Within revPBE, Cs1 I6 Rb1 Sn1 (F-43m) (remark: doubtful: the cell and its end members may not have kept one structure) is found to have an E_mix (ref. Cs2SnI6 and Rb2SnI6, both Fm-3m) of 0.684 meV atom⁻¹.